Within TASK, SnAgLa (#186) is found to have a near-Fermi-level density of states (DOS, window half-width ≈ 0.2 eV) of 0.110 states/eV per atom.